{"compound": "ZnTaWN3", "space_group": "P63mc", "method": "r2SCAN+rVV10", "ΔE_f [eV per atom]": -0.74}
{"compound": "Mg4InAsSe4", "space_group": "R3m", "method": "TASK", "calculated electronic band gap [eV]": 2.20}
{"compound": "TiSnO4", "space_group": "Cmm2", "system": "temperature: 300", "method": "r2SCAN meta-GGA", "LTC in the direction of easiest heat flow at 300 K from the phonon Boltzmann equation at the r2SCAN level [W m⁻¹ K⁻¹]": 17.37, "κ_L (avg., isotopically pure, 300 K, r2SCAN-BTE) [W m⁻¹ K⁻¹]": 13.27, "r2SCAN BTE 4ph share of heat-carrying phonon scattering at T = 300 K [%]": 11.0, "r2SCAN BTE mean free path Λ_50 at 50% thermal conductivity accumulation at 300 K [nm]": 34.5, "lattice thermal conductivity κ_a at 300 K from r2SCAN BTE calculations [W m⁻¹ K⁻¹]": 8.95, "component of the lattice thermal conductivity tensor along b at 300 K (DFT-r2SCAN, BTE) [W m⁻¹ K⁻¹]": 13.00}
{"compound": "MgHfO2", "space_group": "R3m", "method": "r2SCAN meta-GGA", "V/N [Å3/atom]": 10.7}
{"compound": "PrZn2", "space_group": "Imma", "method": "r2SCAN meta-GGA", "bulk modulus B_0 [GPa]": 56}
{"compound": "Sn3TeSe2", "space_group": "Pnma", "system": "temperature: 300", "method": "r2SCAN+rVV10", "κ_L,c(300 K) from DFT (r2SCAN) + phonon BTE [W m⁻¹ K⁻¹]": 0.77}
{"compound": "Os2Ir3", "space_group": "R-3m", "method": "revTPSS", "ΔE_f [eV per atom]": 0.04}
{"compound": "LiAlTiO4", "space_group": "Imma", "method": "r2SCANh", "electronic contribution to the dielectric constant": 3.75, "lowest zone-center optical phonon frequency [cm-1]": -21, "top of the phonon spectrum at Γ with the LO–TO correction applied [cm-1]": 817}
{"compound": "Mg5Pd5Sb", "space_group": "P3m1", "system": "(0001)-oriented surface", "method": "r2SCAN+rVV10", "E_surf [J m⁻²]": 1.05}
{"compound": "InSnS2", "space_group": "P4/mmm", "method": "r2SCAN+rVV10", "density ρ [g/cm3]": 5.33, "energy relative to competing phases [meV/atom]": 141, "energy of cohesion [eV per atom]": 3.55, "electronic density of states at the Fermi level N(E_F) [per eV per atom]": 0.29}
{"compound": "(NO)F·4HF", "space_group": "Cc", "method": "the Bethe-Salpeter equation for an X-ray absorption spectrum (on r2SCAN's bands)", "O K-edge XANES first-peak cross section (BSE) [Mb]": 10.03}
{"compound": "ErPtGa5", "space_group": "P4/mmm", "method": "OFR2", "ΔE_f [eV per atom]": -0.57}
{"compound": "ordered Mg0.5Cd0.5Se2", "space_group": "R-3", "system": "temperature: 300", "method": "derived from AMSET without the carriers' screening of phonons (r2SCAN's bands fitted to HSE06's, with spin-orbit coupling), and from the phonons' Boltzmann equation (r2SCAN+rVV10)", "maximum p-type thermoelectric figure of merit at 600 K (κ_L scaled from 300 K)": 0.75}
{"compound": "Tl2SiTe3", "space_group": "P21/c", "method": "r2SCAN+rVV10", "net spin moment [μB/atom]": 0.00}
{"compound": "AcZnAsO", "space_group": "R-3m", "method": "HSE06 hybrid DFT", "net spin moment [μB/atom]": 0.00}
{"compound": "WReSi2", "space_group": "P-6m2", "system": "(10-10)-oriented surface", "method": "r2SCAN meta-GGA", "E_surf [J m⁻²]": 2.72}
{"compound": "Al2O3", "space_group": "Pbcn", "method": "DD-RSH-CAM", "calculated difference between the lowest direct and fundamental band gaps (E_dir − E_g) in DD-RSH-CAM [eV]": 0.00}
{"compound": "CaC2-type barium dioxide", "method": "r2SCAN meta-GGA", "net spin moment [μB/atom]": 0.00}
{"compound": "CaLa3Si8", "space_group": "P6/mmm", "method": "GGA-PBEsol", "V/N [Å3/atom]": 20.7}
{"compound": "Ti3CdO", "space_group": "Pm-3m", "method": "r2SCAN meta-GGA", "V/N [Å3/atom]": 14.7}
{"compound": "Cd3Te2S", "space_group": "Cmc21", "method": "r2SCAN meta-GGA", "V/N [Å3/atom]": 31.5}
{"compound": "ordered Rb0.5K0.5BiO3", "space_group": "P4/mmm", "method": "r2SCAN meta-GGA", "ΔE_f [eV per atom]": -1.20}
{"compound": "AgAs2", "space_group": "P21/c", "system": "temperature: 600, bands: hse06, carriers: electrons, doping: 19", "method": "strained cells' stresses (r2SCAN)", "longitudinal modulus C_L as entered in AMSET [GPa]": 86}
{"compound": "Rb5SnP3", "space_group": "P21/c", "method": "r2SCAN+rVV10", "shear modulus G [GPa]": 10, "modulus of elasticity in tension [GPa]": 25}
{"compound": "zinc-blende aluminum monophosphide", "method": "a photodiode's simulation (drift-diffusion, with HSE06's gap and AMSET on r2SCAN's bands)", "quantum efficiency η at λ = 470 nm [%]": 0.00}
{"compound": "Bi4In8Ga4O21", "space_group": "Cm", "system": "wavelength: 633, thickness: 10", "method": "r2SCAN meta-GGA", "absolute reflectance anisotropy between polarizations at 633 nm [points]": 10, "spectrally averaged (400–700 nm) volume-normalised absorption of a small nanosphere in water [μm² per μm³]": 14.0, "spectrally averaged (700–1350 nm) volume-normalised absorption of a small nanosphere in water [μm² per μm³]": 30.0, "avg. imaginary dielectric constant from band-to-band transitions (800–2500 nm)": 1.0}
{"compound": "BaPbHf2S6", "space_group": "Pmn21", "method": "HSEsol", "net spin moment [μB/atom]": 0.00}
{"compound": "Sc4ZrAu5", "space_group": "P4/m", "method": "r2SCAN meta-GGA", "shear modulus G [GPa]": 31, "modulus of elasticity in tension [GPa]": 85}
{"compound": "Hf2B2C", "space_group": "R-3m", "method": "phonons alone in r2SCAN, at 300 K", "electron MFP at 300 K from r²SCAN [nm]": 35.1}
{"compound": "tetraarsenic trisulfide", "space_group": "P21/m", "method": "r2SCAN meta-GGA", "r2SCAN-calculated ε_inf": 5.50}
{"compound": "Mg6B11N2", "space_group": "R-3m", "method": "r2SCAN meta-GGA", "net spin moment [μB/atom]": 0.00}
{"compound": "LiAgAl2Se4", "space_group": "I-4", "system": "(110)-oriented surface", "method": "r2SCAN+rVV10", "E_surf [J m⁻²]": 0.60}